We ran r2SCAN with semicore states on an O atom (bonded to 4 Zn at 1.95 to 2.09 Å) in amorphous In-Zn oxide (In:Zn = 1:5) (defect-free, quenched sample 4) (remark: such values missed their lab check; a learned potential made the glass) and found that its ¹⁷O QCC (C_Q) is -3.47 MHz. When an O atom (bonded to 1 In and 2 Ga; 2.97 Å from the defect) at interstitial H (charge -1; as a hydroxyl; nearest metals Ga at 2.4 Å, Ga at 2.5 Å, Ga at 2.8 Å, In at 2.9 Å and In at 3.2 Å) in a-In-Ga-O (cation ratio In:Ga = 1:2) is calculated with LAK on r2SCAN geometries (remark: such values missed their lab check; a learned potential made the glass; metals trap two of the electrons, and in HSE06 such forms are almost never as stable as charge +1; includes a lasting rearrangement of the glass), the ¹⁷O QCC (C_Q) is 4.31 MHz. We ran r2SCAN+rVV10 on a free-standing wurtzite (P6_3mc) AlN(112̄0) slab with 10 cation layers (with 4 H2O taken up on each face per 27 Å² cell) (remark: not checked against measurements) and found that its tensile (+) or compressive (−) surface stress along the cell's 4.97 Å axis is -1.09 N/m, its diagonal component of the surface stress tensor perpendicular to the 4.97 Å lattice vector (tension taken as positive) is 1.30 N/m and its magnitude of the surface shear stress along the 4.97 Å cell edge is 0.00 N/m. We ran rev-vdW-DF2 on the elementary step CH₃OH* → CH₃* + OH* on Mo(110) at an Cl precoverage of 5.3 nm⁻² (1.12 nm² cell) (remark: this method missed its lab check on clean surfaces' barriers; the layer rearranges into a higher form than its reference, and a lower one may exist; a structure isn't fully relaxed; a lower path, on which other bonds change too, may exist) and found that its reverse activation barrier from the separately adsorbed products is 2.48 eV.